Crystal; Case; Functional; Remark; Result
gaseous GaBr3(PMe3); name: tribromo(trimethylphosphine)gallium; binary-encounter-Bethe (BEB) theory on G0W0 levels//ωB97X-D3(BJ); not checked against measurements; energy of the electron-impact ionisation cross-section maximum 64 eV
reaction TiCpCl3* → TiCpCl2* + Cl* on Al-terminated Al3Ti(110) precovered with 7.1 CH3 per nm²; A = 1.4 nm²; optB88-vdW//rev-vdW-DF2; "the same calculation in rev-vdW-DF2 missed its lab check on clean surfaces' barriers; the layer has a lower arrangement that the search missed; the saddle has no imaginary mode on a rigid slab; the program warned about an electronic state; the search may have missed a lower arrangement of the layer; the layer is metastable; it binds differently on the clean surface"; ΔΔE_TS (covered − clean, each vs. gas phase) 1.15 eV
gaseous Co(acac)(C2H4); name: (acetylacetonato)(ethylene)cobalt; binary-encounter-Bethe (BEB) theory on G0W0 levels//ωB97X-D3(BJ); not checked against measurements; "total electron-impact ionization cross section Q_ion(8 eV) 0.0314 Å²; total electron-impact ionization cross section Q_ion(10 eV) 0.561 Å²; total electron-impact ionization cross section Q_ion(12 eV) 1.50 Å²; total electron-impact ionization cross section Q_ion(15 eV) 3.66 Å²; total electron-impact ionization cross section Q_ion(20 eV) 8.77 Å²; total electron-impact ionization cross section Q_ion(30 eV) 16.5 Å²"
the reaction (CH3)3CNH2* → (CH3)3CNH* + H* on Mo(110) precovered with 2.3 (Cp) per nm²; 1.75 nm² cell; harmonic transition-state theory on optB88-vdW//rev-vdW-DF2; "the same calculation in rev-vdW-DF2 missed its lab check on clean surfaces' barriers; may be too fast, as any rise to the separated fragments isn't counted"; "log10(kf/s⁻¹) at 200 °C 6.5; log10(kf/s⁻¹) at 300 °C 7.7; log10(kf/s⁻¹) at 400 °C 8.5"
cyclo[CH₂CHCHCHCHCH] on the Si/Ti-terminated C54 TiSi₂(131) surface (a < b < c setting); -; r2SCAN+rVV10//rev-vdW-DF2; the same calculation in rev-vdW-DF2 missed its lab check; formation energy w.r.t. CH₄(g) + H₂(g) 5.87 eV
rs-ZnO with 16.7 cation% Mn; zero external stress, random alloy modelled by one Zn₄₀Mn₈O₄₈ SQS; r2SCAN+rVV10; "this method missed its lab check; a structure has almost no gap, so the k-mesh may be too coarse"; energy relative to the wurtzite phase 117.4 meV per formula unit
in-plane diffusion of the O vacancy within the (100) twin boundary in monoclinic ZrO₂; with charge 0; HSE06; "the same calculation in r2SCAN missed its lab check; a carrier is delocalized, so it depends on the cell's size"; migration energy along [010] 3.30 eV
amorphous Al2O3 on β-Ga2O3(-201); "O atom (bonded to 3 Al at 1.80 to 1.88 Å; 2.5 Å from the defect's centre; 1.9 Å into the amorphous Al2O3 from the interface) at an O vacancy (charge 0; 1.0 Å into the amorphous Al2O3 from the interface) in a stack"; HSE06 ΔSCF; "atoms' shifts narrowly missed their lab check; one small model of the interface; the glass has partly ordered"; O 1s core-level shift relative to the same atom in the defect-free structure 0.05 eV